Calculated properties

## Li2NiIn (space group F-43m)
WC results
density of states within about 0.2 eV of the Fermi level: 0.467 states/eV per atom
mean Fermi velocity: 6.762 10⁵ m/s

## Pd3Au4 (space group Immm), (010) surface, 3.9 Å film
r2SCAN+SOC results
density of states within about 0.2 eV of the Fermi level: 0.662 states/eV per atom

## BaPd2Au (space group R-3m), (10-10) surface plane, thickness t = 8.0 Å
r2SCAN+SOC results
density of states within about 0.2 eV of the Fermi level: 0.432 states/eV per atom

## AlCu, (010) film, ca. 8 Å thick, in the ordered crystal's own setting
PBEsol results
remark: doubtful
density of states within about 0.2 eV of the Fermi level: 0.390 states/eV per atom

## La5NS4 (space group R-3m), (11-20) surface plane, thickness t = 7.9 Å
r2SCAN+SOC results
density of states within about 0.2 eV of the Fermi level: 0.633 states/eV per atom

## CsPtF6, (11-20) film, about 8 Å thick (on the ordered crystal's own axes), with Br for the outermost F
PBEsol results
density of states within about 0.2 eV of the Fermi level: 0.695 states/eV per atom

## Au6Zn8Ga (space group R-3), (10-11) surface plane, thickness t = 11.9 Å
PBEsol results
remark: doubtful: the cells may differ in a second way, such as a distortion that only some of them made, so their differences needn't come from the stated change
density of states within about 0.2 eV of the Fermi level: 0.287 states/eV per atom

## Y3AgZn2 (space group P4/mmm), (101) surface, 10.1 Å film
LDA results
density of states within about 0.2 eV of the Fermi level: 0.995 states/eV per atom

## MgPd5Ag4 (space group P4/mmm), (110) surface plane, thickness t = 6.7 Å
r2SCAN results
remark: doubtful: the cells may differ in a second way, such as a distortion that only some of them made, so their differences needn't come from the stated change
density of states within about 0.2 eV of the Fermi level: 0.237 states/eV per atom

## VRu4Ge3 (space group I4/mmm)
PBEsol results
density of states within about 0.2 eV of the Fermi level: 0.498 states/eV per atom
shear modulus (Hill average): 94.55 GPa
Young's modulus (Hill average): 251.7 GPa
elastic constant C11: 375.0 GPa
elastic constant C12: 200.2 GPa
elastic constant C13: 168.2 GPa

## HfZrCN (space group P3m1), (11-20) surface plane, thickness t = 4.8 Å
AM05 results
density of states within about 0.2 eV of the Fermi level: 0.567 states/eV per atom

## La4AgIn (space group P4/mmm)
HSE06 results
density of states within about 0.2 eV of the Fermi level: 0.935 states/eV per atom

## AuCu2 (space group I4/mmm)
LDA results
density of states within about 0.2 eV of the Fermi level: 0.309 states/eV per atom
mean Fermi velocity: 10.02 10⁵ m/s

## Hf2TiCrN4 (space group I-4m2), (100) surface plane, thickness t = 8.8 Å
HSE06 results
density of states within about 0.2 eV of the Fermi level: 0.146 states/eV per atom
spin polarisation near the Fermi level: -6.21 %
largest spin moment on one atom: 3.218 μB

## PdNi6 (space group R-3m)
LDA results
density of states within about 0.2 eV of the Fermi level: 1.724 states/eV per atom
spin polarisation near the Fermi level: -78.10 %
largest spin moment on one atom: 0.681 μB

## W6Ag (space group R-3), (10-11) surface plane, thickness t = 7.8 Å
HSE06 results
density of states within about 0.2 eV of the Fermi level: 0.662 states/eV per atom